DFT results

r2SCAN+U run on monoclinic SrNi2O4 [P2_1/m] finished: Bader volume averaged over Sr sites = 17.7 Å³, Bader volume averaged over Ni sites = 7.6 Å³, Bader volume averaged over O sites = 12.8 Å³